Calculated properties

U3RuRh2Sn3 (P-6, No. 174), +0.5% biaxial strain in the (0001) plane
functional: MACE-MPA-0 (machine-learned potential)
volume per atom: 21.0 Å³ per atom

Sr2Pd4ZnSi3 (P-4m2, No. 115)
functional: r2SCAN
volume per atom: 18.7 Å³ per atom